Computed values

Q: What does DFT-HSE06 give for La3As2S (11-20) (#164) (12.8 Å thin film) (remark: doubtful)?
A: The density of states within about 0.2 eV of the Fermi level is 0.349 states/eV per atom.

Task: estimate the DFT-r2SCAN result for NbW2Mo (110) (#225) (6.7 Å thin film).
Answer: density of states within about 0.2 eV of the Fermi level 1.025 states/eV per atom